DFT results

| formula | space group | case | theory | result |
|---|---|---|---|---|
| ScZr | P$\bar{6}$m2 | - | r2SCAN | imaginary part of the interband dielectric function averaged over 800–2500 nm 35.2; average C$_{abs}$/V of a small sphere in water (λ = 700–1350 nm) 5.1 μm² per μm³; average C$_{abs}$/V of a small sphere in water (λ = 400–700 nm) 14.1 μm² per μm³ |
| hexagonal Sb$_2$Te | - | wavelength: 633, thickness: 10 | r²SCAN+rVV10 | imaginary part of the interband dielectric function averaged over 800–2500 nm 49.4 |
| TiRh$_3$ | Pm$\bar{3}$m | - | r2SCAN | imaginary part of the interband dielectric function averaged over 800–2500 nm 42.6; average C$_{abs}$/V of a small sphere in water (λ = 700–1350 nm) 2.9 μm² per μm³; average C$_{abs}$/V of a small sphere in water (λ = 400–700 nm) 6.4 μm² per μm³ |
| TiPd$_2$Al$_3$ | P4/mmm | - | r2SCAN | imaginary part of the interband dielectric function averaged over 800–2500 nm 37.9; average C$_{abs}$/V of a small sphere in water (λ = 700–1350 nm) 4.7 μm² per μm³; average C$_{abs}$/V of a small sphere in water (λ = 400–700 nm) 19.5 μm² per μm³ |
| La2CCl | R-3m | - | r2SCAN | imaginary part of the interband dielectric function averaged over 800–2500 nm 4.6; average C$_{abs}$/V of a small sphere in water (λ = 700–1350 nm) 15.1 μm² per μm³; average C$_{abs}$/V of a small sphere in water (λ = 400–700 nm) 11.5 μm² per μm³ |
| PdTe$_5$ | P$\bar{3}$m1 | - | r2SCAN | imaginary part of the interband dielectric function averaged over 800–2500 nm 84.8; average C$_{abs}$/V of a small sphere in water (λ = 700–1350 nm) 2.0 μm² per μm³; average C$_{abs}$/V of a small sphere in water (λ = 400–700 nm) 11.1 μm² per μm³ |
| Bi$_3$In$_3$Se$_8$ | R$\bar{3}$m | - | r²SCAN+rVV10 | imaginary part of the interband dielectric function averaged over 800–2500 nm 3.2; average C$_{abs}$/V of a small sphere in water (λ = 700–1350 nm) 4.2 μm² per μm³; average C$_{abs}$/V of a small sphere in water (λ = 400–700 nm) 7.3 μm² per μm³ |
| B2 FeCo | Pm-3m | - | r²SCAN+rVV10 | imaginary part of the interband dielectric function averaged over 800–2500 nm 12.3; average C$_{abs}$/V of a small sphere in water (λ = 700–1350 nm) 6.4 μm² per μm³; average C$_{abs}$/V of a small sphere in water (λ = 400–700 nm) 13.4 μm² per μm³ |
| Fe5Co3 | Im-3m | - | r2SCAN | imaginary part of the interband dielectric function averaged over 800–2500 nm 28.6; average C$_{abs}$/V of a small sphere in water (λ = 700–1350 nm) 5.5 μm² per μm³; average C$_{abs}$/V of a small sphere in water (λ = 400–700 nm) 13.3 μm² per μm³ |
| spinel CuCr$_2$Te$_4$ | - | - | r2SCAN | imaginary part of the interband dielectric function averaged over 800–2500 nm 14.2; average C$_{abs}$/V of a small sphere in water (λ = 700–1350 nm) 8.4 μm² per μm³; average C$_{abs}$/V of a small sphere in water (λ = 400–700 nm) 13.3 μm² per μm³ |
| SrNi$_2$Ir$_3$ | P6/mmm | - | r2SCAN | imaginary part of the interband dielectric function averaged over 800–2500 nm 56.3; average C$_{abs}$/V of a small sphere in water (λ = 700–1350 nm) 3.3 μm² per μm³; average C$_{abs}$/V of a small sphere in water (λ = 400–700 nm) 10.4 μm² per μm³ |
| FeCo7 | Im-3m | - | r2SCAN | imaginary part of the interband dielectric function averaged over 800–2500 nm 17.8; average C$_{abs}$/V of a small sphere in water (λ = 700–1350 nm) 4.2 μm² per μm³; average C$_{abs}$/V of a small sphere in water (λ = 400–700 nm) 15.8 μm² per μm³ |